DFT results

hybrid DFT (HSE06) gives Hf on La's site next to Hf on La's site in hexagonal La2O3 [P-3m1] (charge -1, spin 1/2, about C1 symmetry, nucleus: La with 7 O at 2.35 to 3.13 Å, 3.65 Å from the atom with the most spin) (remark: this charge is never the stable one; the cell is far too small for this state; the isotropic part lacks core polarization) an isotropic part of the ¹³⁹La hyperfine tensor of 49.0 MHz and a ¹³⁹La dipolar hyperfine term A_dip (A∥ = A_iso + 2A_dip) of 7.89 MHz.